DFT results

* ordered K1.5Rb0.5Al2As2O in P1: mBEEF (remark: doubtful: it includes the strain energy of another functional's geometry) ΔH_mix relative to Rb2Al2As2O (C2/m) and K2Al2As2O (C2/m) 2.358 meV per atom